Calculated properties

r²SCAN+rVV10 run on Br1 Cl5 Cs2 (010) surface (space group P2_1/m, monoclinic) finished: E_surf = 0.16 J/m^2
r²SCAN+rVV10 run on Bi1 Te4 Y2 (101) surface (space group Imma, orthorhombic) finished: E_surf = 0.45 J/m^2
r2SCAN run on OsB (space group P-6m2), (11-20) surface finished: E_surf = 3.57 J/m^2
r2SCAN run on Cr7 Cs6 Te10 (120) surface (space group Amm2, orthorhombic) finished: E_surf = 0.22 J/m^2
r²SCAN+rVV10 run on Ba1 Cu2 Na1 Sb2 (10-12) surface (space group P-3m1, trigonal) (remark: perhaps lowered by a distortion) finished: E_surf = 0.54 J/m^2
r2SCAN run on ScZrNb13 (space group I4mm), (001) surface finished: E_surf = 1.03 J/m^2
r²SCAN+rVV10 run on B1 F7 S1 (01-11) surface (space group P3_1, trigonal) (remark: perhaps lowered by a distortion) finished: E_surf = 0.30 J/m^2
r²SCAN+rVV10 run on Al1 Sb1 Te1 (001) surface (space group Pnma, orthorhombic) finished: E_surf = 0.43 J/m^2
r2SCAN run on Cr1 Ga1 Se2 (0001) surface (space group R-3m, rhombohedral) finished: E_surf = 0.16 J/m^2
r2SCAN run on α-IrSn4 (11-20) surface finished: E_surf = 0.79 J/m^2
r2SCAN run on Cu4Si (space group P213), (201) surface finished: E_surf = 1.58 J/m^2
r²SCAN+rVV10 run on Bi2 I1 La1 Te4 (01-13) surface (space group P3m1, trigonal) finished: E_surf = 0.44 J/m^2
r2SCAN run on Al6 Cl1 F1 O24 Si6 Tl8 (100) surface (space group P23, cubic) (remark: may be polar) finished: E_surf = 1.15 J/m^2
r2SCAN run on Mo1 N2 Ti1 (10-12) surface (space group P6_3/mmc, hexagonal) finished: E_surf = 1.15 J/m^2
r2SCAN run on Ag3Zn3In (space group I4mm), (107) surface finished: E_surf = 0.77 J/m^2
r2SCAN run on K2ZnSiS4 (space group Fddd), (013) surface (remark: perhaps lowered by a distortion) finished: E_surf = 0.16 J/m^2
r2SCAN run on Al3 Sr2 (111) surface (space group Fdd2, orthorhombic) finished: E_surf = 0.70 J/m^2
r2SCAN run on Mg4 N12 P6 Te1 (111) surface (space group I-43m, cubic) (remark: may be polar) finished: E_surf = 2.17 J/m^2
r²SCAN+rVV10 run on Al1 Bi2 Cs3 (110) surface (space group Immm, orthorhombic) finished: E_surf = 0.14 J/m^2
r²SCAN+rVV10 run on Ag1 Rb1 Se2 (100) surface (space group P4/mbm, tetragonal) finished: E_surf = 0.31 J/m^2
r²SCAN+rVV10 run on C1 Te2 (101) surface (space group Cmce, orthorhombic) finished: E_surf = 0.16 J/m^2
r2SCAN run on NaFeS2 (space group I-42d), (101) surface (remark: may be polar) finished: E_surf = 0.63 J/m^2
r2SCAN run on Al6 Co1 Zn2 (001) surface (space group I4/mmm, tetragonal), spin-paired calculation finished: E_surf = 1.24 J/m^2
r2SCAN run on Bi1 Sn4 (01-12) surface (space group R-3m, rhombohedral) finished: E_surf = 0.42 J/m^2
r2SCAN run on Ru1 Sb2 Te1 (001) surface (space group P2_1/c, monoclinic) finished: E_surf = 0.82 J/m^2
r2SCAN run on Ga1 Ge2 Mg6 (10-11) surface (space group P-62m, hexagonal) finished: E_surf = 0.81 J/m^2
r2SCAN run on Zr2Nb (space group P-3m1), (10-11) surface finished: E_surf = 1.68 J/m^2
r²SCAN+rVV10 run on Bi1 O6 Pb1 Y1 Zr1 (01-12) surface (space group R3, rhombohedral) finished: E_surf = 0.99 J/m^2
PBEsol run on Re2 Ta1 Ti1 (01-15) surface (space group R-3m, rhombohedral) finished: E_surf = 3.52 J/m^2
r2SCAN run on Cu1 Hf1 Zr1 (103) surface (space group P4/nmm, tetragonal) finished: E_surf = 1.84 J/m^2
r²SCAN+rVV10 run on Ir1 Sc1 Se3 (001) surface (space group Pna2_1, orthorhombic) (remark: may be polar) finished: E_surf = 0.73 J/m^2
r²SCAN+D4 run on B1 C2 F15 Se1 (10-1) surface (space group P1, triclinic) finished: E_surf = 0.07 J/m^2